| Crystal | System | Theory | Remark | Result |
|---|---|---|---|---|
| bare (100) face of TiN | reaction MoOCl4 → MoOCl3* + Cl* at a full inhibitor layer of butanethiol (bound by BuSH → C4H9S* + ½ H2; 5.6 per nm²), less one molecule per cell,, 1.78 nm² of surface per supercell | rev-vdW-DF2//r2SCAN+rVV10 | not checked against measurements; from a constrained structure, not a true saddle; the inhibitors move aside, over an unknown barrier; the reference layer relaxed to a lower form; the top may be a constrained point on the way into the layer | ΔETS (vs. separated reactants) -0.81 eV; ΔETS, inhibited minus uninhibited surface, each at its best site 3.65 eV |
| bare Cu(111) | reaction [C6H6N]* + Hf(OiPr)4 → OiPr* + [C6H6N]Hf(OiPr)3 (Hf(OiPr)4 = tetraisopropoxohafnium) at a full inhibitor layer of aniline (bound by aniline → C6H6N* + ½ H2; 5.4 per nm²), 1.48 nm² cell | rev-vdW-DF2//r2SCAN+rVV10 | not checked against measurements; a surface atom is drawn up, over an unknown barrier; an inhibitor lifts off the surface, over an unknown barrier; an unconfirmed saddle | ΔETS (vs. separated reactants) 1.08 eV; energy barrier with respect to the adsorbed state 1.81 eV |
| bare W(110) | reaction AlMe2(OiPr) → AlMe(OiPr)* + Me* (AlMe2(OiPr) = isopropoxodimethylaluminium) at a full inhibitor layer of acetic acid (bound by AcOH → C2H3O2* + ½ H2; 7.4 per nm²), less one molecule per cell,, 1.48 nm² cell | r2SCAN+rVV10 | not checked against measurements; from a constrained structure, not a true saddle; the inhibitors move aside, over an unknown barrier | ΔETS (vs. separated reactants) 0.81 eV; energy barrier with respect to the adsorbed state 1.27 eV; ΔETS, inhibited minus uninhibited surface, each at its best site 3.80 eV |
| amorphous WO3 with 4.1 OH/nm² (model of the native oxide on W) | reaction O-H* + Ru(EtCp)2 → O-Ru(EtCp)* + EtCpH (Ru(EtCp)2 = bis(ethylcyclopentadienyl)ruthenium) at a full inhibitor layer of acetic acid (bound by AcOH + OH* → C2H3O2* + H2O; 3.4 per nm²), less one molecule per cell,, 1.46 nm² of surface per supercell | optB88-vdW//r2SCAN+rVV10 | not checked against measurements; from a constrained structure, not a true saddle; one patch of a glass that a learned potential made | ΔETS (vs. separated reactants) 0.10 eV; ΔETS, inhibited minus uninhibited surface, each at its best site 0.48 eV |
| amorphous silicon oxycarbide with 9% C and no H (modelled as Si42C10O64) | reaction Si-O + NH3 → Si-NH2 + H-O of one molecule with one Si-O bond, mean over 3 typical bonds | rev-vdW-DF2 on r2SCAN+rVV10 geometries | barely checked against measurements; the glass is a bond-switching model; probably about 0.2 eV too low, to judge by coupled cluster on molecules; at some sites the attacked bond doesn't fully break | ΔE‡ (relative to the separated gas molecule and glass) 1.55 eV |
| Si0.5Ge0.5(100)-(2×1), with one Cl on each dimer atom | etch step (*Ge)(*Si)SiCl2 + Cl(g) → (*Si)SiCl3 + *Ge• (Cl• breaking the Si-Ge back bond, from the Si side; once the site has reacted with 1 Cl2), 1.22 nm² cell | HSE06-D3(BJ)//r2SCAN+rVV10 | this method missed its lab check on barriers; includes the strain of a crowded layer; its electronic state is in doubt; one random arrangement of the alloy; semilocal DFT tends to lower or remove radicals' barriers; the saddle covers only a later part of the step; without the halogen atom's spin-orbit coupling | apparent activation barrier relative to the separated reactants -1.35 eV |
| pristine Ru(0001) | reaction Ru(EtCp)2 → C14H17Ru* + H* (by C-H scission; Ru(EtCp)2 = bis(ethylcyclopentadienyl)ruthenium) at a full inhibitor layer of pyridine (bound by pyridine → pyridine*; 2.5 per nm²), less one molecule per cell,, 1.57 nm² of surface per supercell | rev-vdW-DF2//r2SCAN+rVV10 | not checked against measurements | ΔETS (vs. separated reactants) 0.28 eV; energy barrier with respect to the adsorbed state 1.34 eV; ΔETS, inhibited minus uninhibited surface, each at its best site 2.12 eV; ΔE_rxn (separated reactants → adsorbed products) -0.12 eV |
| amorphous SiO2 surface with an OH density of 4.1 nm⁻² | reaction [C6H5O3P]H* + MoCl5 → [C6H5O3P]MoCl4* + HCl at a full inhibitor layer of phenylphosphonic acid (bound by PhPO3H2 + OH* → PC6H6O3* + H2O; 3.4 per nm²), 1.45 nm² of surface per supercell | rev-vdW-DF2//r2SCAN+rVV10 | not checked against measurements; from a constrained structure, not a true saddle; one patch of a glass that a learned potential made; the products lie above the transition state; the slab has a lower form | ΔETS (vs. separated reactants) 0.08 eV |
| amorphous Al2O3 surface with an OH density of 7.2 nm⁻² | reaction O-H* + MoO2Cl2 → O-MoO2Cl* + HCl at a full inhibitor layer of tris(dimethylamino)(methyl)silane (bound by SiMe(NMe2)3 + H* → SiC5H15N2* + C2H7N; 1.8 per nm²), 1.11 nm² of surface per supercell | HSE06-D3(BJ)//r2SCAN+rVV10 | not checked against measurements; one patch of a glass that a learned potential made; other bonds change too; the slab has a lower form | ΔETS (vs. separated reactants) -0.13 eV; energy barrier with respect to the adsorbed state 1.14 eV; ΔE_rxn (separated reactants → adsorbed products) -0.53 eV; ΔE_rxn (separated reactants → separated products) -0.30 eV |
| bare Mo(110) | reaction Mo(NtBu)2(NMe2)2 → Mo(NtBu)(NMe2)2* + NtBu* (Mo(NtBu)2(NMe2)2 = bis(tert-butylimido)bis(dimethylamido)molybdenum) at a full inhibitor layer of aniline (bound by aniline → C6H6N* + ½ H2; 2.6 per nm²), 1.54 nm² cell | rev-vdW-DF2//r2SCAN+rVV10 | not checked against measurements; from a constrained structure, not a true saddle; its electronic state is in doubt | ΔETS (vs. separated reactants) 6.59 eV; energy barrier with respect to the adsorbed state 7.35 eV; ΔETS, inhibited minus uninhibited surface, each at its best site 10.79 eV |
| organosilicate glass (SiCOH) with two methyl groups to three Si (modelled as Si27C18O45H54) | reaction Si-O + H2 → Si-H + H-O of one molecule with one Si-O bond, at one 1.63 Å bond picked for a low product, with the attacked Si bonded to 3 O and 1 C, and the leaving O to 2 Si at an angle of 140° to the bond | PBE0-D3(BJ) on r2SCAN+rVV10 geometries | barely checked against measurements; the glass is a bond-switching model; probably about 0.2 eV too low, to judge by coupled cluster on molecules | ΔE‡ (relative to the separated gas molecule and glass) 2.43 eV; activation energy relative to the molecule's lowest-energy state next to the bond 2.55 eV |
| amorphous HfO2 surface with an OH density of 6.7 nm⁻² | reaction O-H* + HfCp(NMe2)3 → O-Hf(C5H5)(NMe2)2* + HNMe2 (HfCp(NMe2)3 = (cyclopentadienyl)tris(dimethylamido)hafnium) at a full inhibitor layer of (dimethylamino)trimethylsilane (bound by SiMe3(NMe2) + H* → SiC3H9* + C2H7N; 2.5 per nm²), 1.19 nm² of surface per supercell | optB88-vdW//r2SCAN+rVV10 | not checked against measurements; a surface atom is drawn up, over an unknown barrier; an unconfirmed saddle; one patch of a glass that a learned potential made | ΔETS (vs. separated reactants) 0.91 eV; energy barrier with respect to the adsorbed state 2.06 eV; ΔETS, inhibited minus uninhibited surface, each at its best site 2.65 eV |
| amorphous Si3N4 surface with 4.3 NH2 nm⁻² and 4.3 NH nm⁻² | reaction [CHO2]* + Ru(tmm)(CO)3 → [CHO2]Ru(tmm)(CO)2* + CO (Ru(tmm)(CO)3 = tricarbonyl(trimethylenemethane)ruthenium) at a full inhibitor layer of HCOOH (bound by HCOOH + NH2* → CHO2* + NH3; 4.3 per nm²), 1.16 nm² of surface per supercell | HSE06-D3(BJ)//r2SCAN+rVV10 | not checked against measurements; an unconfirmed saddle; its edge-sharing tetrahedra may be unusually reactive; one patch of a glass that a learned potential made; the slab has a lower form | ΔETS (vs. separated reactants) 1.25 eV; energy barrier with respect to the adsorbed state 1.90 eV |
| pristine Pt(111) | reaction MoO2Cl2 → MoO2Cl* + Cl* at a full inhibitor layer of bis(dimethylamino)dimethylsilane (bound by SiMe2(NMe2)2 → SiC6H17N2* + ½ H2; 1.2 per nm²), 1.67 nm² of surface per supercell | r2SCAN+rVV10 | not checked against measurements; from a constrained structure, not a true saddle | ΔETS (vs. separated reactants) -2.29 eV; ΔETS, inhibited minus uninhibited surface, each at its best site -0.70 eV |
| pristine Co(0001) | reaction Ru(EtCp)2 → C14H17Ru* + H* (by C-H scission; Ru(EtCp)2 = bis(ethylcyclopentadienyl)ruthenium) at a full inhibitor layer of (dimethylamino)trimethylsilane (bound by SiMe3(NMe2) → SiC5H14N* + ½ H2; 2.0 per nm²), 1.47 nm² of surface per supercell | optB88-vdW//r2SCAN+rVV10 | not checked against measurements; the inhibitors move aside, over an unknown barrier | ΔETS (vs. separated reactants) 0.02 eV; energy barrier with respect to the adsorbed state 1.12 eV; ΔETS, inhibited minus uninhibited surface, each at its best site 0.47 eV; ΔE_rxn (separated reactants → adsorbed products) -0.38 eV |
| amorphous GeO2 | reaction Ge-O + HF → Ge-F + H-O of one molecule with one Ge-O bond, lowest found in a search over such bonds | PBE0-D3(BJ) on r2SCAN+rVV10 geometries | barely checked against measurements; a learned potential made the glass; probably about 0.2 eV too low, to judge by coupled cluster on molecules; the attacked bond doesn't fully break | ΔE‡ (relative to the separated gas molecule and glass) 0.03 eV |